First-principles data

With DD-PBE0 on HSE06 geometries, we obtain for a magnesium-for-boron substitution in cubic BN (charge state +1, S = 1, approximately C_3v symmetry) (remark: such values missed their lab check; probably depends on the cell's size; not corrected for spin contamination) a spin-spin contribution to the zero-field splitting D of 1573 MHz and a magnitude of the zero-field splitting parameter E (spin-spin contribution only) of 0.00 MHz.